Computed values

Au-Ag-Sn compound Au2AgSn2 [No. 156], using the Pd2AgSn2 cell parameters / GGA-PBEsol / density of states within about 0.2 eV of the Fermi energy: 0.379 states/eV per atom / direction-averaged ωp: 6.535 eV / intraband plasma energy for polarisation parallel to the basal plane: 7.001 eV / intraband plasma energy for polarisation parallel to the c axis: 5.486 eV / direction-averaged resistivity scaling figure of merit (ρ0λ): 11.78 10⁻¹⁶ Ω m² / product of resistivity and electron mean free path in the ab plane: 10.52 10⁻¹⁶ Ω m²
CoNiGeSi [No. 26] / r2SCAN meta-GGA / density of states within about 0.2 eV of the Fermi energy: 0.301 states/eV per atom
V-Mo-Au compound V2MoAu [No. 123], using the Ti2MoAu cell parameters / HSE06 hybrid DFT / density of states within about 0.2 eV of the Fermi energy: 0.875 states/eV per atom / average Fermi velocity: 3.128 10⁵ m/s
B19 WIr / SCAN / density of states within about 0.2 eV of the Fermi energy: 0.564 states/eV per atom / average Fermi velocity: 6.152 10⁵ m/s
lutetium tantalum germanide LuTaGe4 [No. 38] / SCAN+rVV10 / density of states within about 0.2 eV of the Fermi energy: 0.255 states/eV per atom
Nb-Pt compound NbPt2 [No. 71], +1.5% [100]/[001] shear strain / r2SCAN+D3(BJ)+SOC / density of states within about 0.2 eV of the Fermi energy: 0.518 states/eV per atom / average Fermi velocity: 6.226 10⁵ m/s / strain energy Es: 0.944 meV/atom / τ: 1.272 GPa
WSTe [No. 164], using the HfSTe cell parameters / r2SCAN+rVV10 / density of states within about 0.2 eV of the Fermi energy: 0.493 states/eV per atom
copper indium antimonide Cu6InSb [No. 187] / HSE06 hybrid DFT / density of states within about 0.2 eV of the Fermi energy: 0.206 states/eV per atom
CrB-type YSi, biaxially strained by +3% in the (100) plane / WC / density of states within about 0.2 eV of the Fermi energy: 0.613 states/eV per atom / average Fermi velocity: 3.947 10⁵ m/s
nickel palladium germanide Ni2PdGe [No. 123] / GGA-PBEsol / density of states within about 0.2 eV of the Fermi energy: 0.523 states/eV per atom / average Fermi velocity: 1.679 10⁵ m/s / GH: 83.31 GPa / VRH-averaged elastic modulus E: 220.3 GPa / C11: 291.1 GPa / C12: 163.4 GPa
Ca-Y-Ni compound CaYNi2 [No. 123] / DFT-LDA / density of states within about 0.2 eV of the Fermi energy: 0.572 states/eV per atom / average Fermi velocity: 4.705 10⁵ m/s
W-Rh-Al compound WRh5Al4 [No. 123] / HSE06 hybrid DFT / density of states within about 0.2 eV of the Fermi energy: 0.191 states/eV per atom
Ni-Cu-Ga compound Ni2CuGa [No. 123] / GGA-PBEsol / density of states within about 0.2 eV of the Fermi energy: 0.319 states/eV per atom
Rh-Ir compound Rh3Ir [No. 221] / HISS / density of states within about 0.2 eV of the Fermi energy: 0.757 states/eV per atom / average Fermi velocity: 7.244 10⁵ m/s
lanthanum aluminum sulfide La3AlS [No. 221], using the La3ScS cell parameters / r2SCAN-L / density of states within about 0.2 eV of the Fermi energy: 0.654 states/eV per atom
NbWS3Te [P3m1] / HSE06+D3(BJ) / density of states within about 0.2 eV of the Fermi energy: 0.358 states/eV per atom / GH: 44.82 GPa / VRH-averaged elastic modulus E: 111.1 GPa / C11: 220.4 GPa / C12: 49.30 GPa / C13: 13.72 GPa
Ca-Cu-Zn compound Ca2CuZn [No. 160] / HSE06+D3(BJ) / density of states within about 0.2 eV of the Fermi energy: 0.499 states/eV per atom / average Fermi velocity: 6.433 10⁵ m/s
W-Pt-Cu compound WPtCu [No. 129] / HSE06 hybrid DFT / density of states within about 0.2 eV of the Fermi energy: 0.333 states/eV per atom
Au-Ni-Sn compound Au2Ni3Sn2 [No. 166] / GGA-PBEsol / density of states within about 0.2 eV of the Fermi energy: 0.462 states/eV per atom / GH: 38.03 GPa / VRH-averaged elastic modulus E: 105.2 GPa / C11: 224.4 GPa / C12: 152.4 GPa / C13: 97.54 GPa
orthorhombic Cu2GeSe3 [Imm2], -1% biaxial strain in the (001) plane / GGA-PBEsol / density of states within about 0.2 eV of the Fermi energy: 0.144 states/eV per atom / strain energy Es: 0.999 meV/atom / avg. in-plane stress (+ = tension): -0.781 GPa
Ca-Au-Ag compound CaAu2Ag2 [No. 139] / MS-B86bl / density of states within about 0.2 eV of the Fermi energy: 0.352 states/eV per atom
Ba-Pd-Zn compound BaPdZn2 [No. 166] / r2SCAN+SOC / density of states within about 0.2 eV of the Fermi energy: 0.573 states/eV per atom / average Fermi velocity: 5.084 10⁵ m/s
TiNbCN [I-4m2] / SCAN / density of states within about 0.2 eV of the Fermi energy: 0.361 states/eV per atom
Rb-Sr-Mg-In compound RbSrMgIn [No. 216] / r2SCAN+rVV10 / density of states within about 0.2 eV of the Fermi energy: 0.920 states/eV per atom / average Fermi velocity: 4.379 10⁵ m/s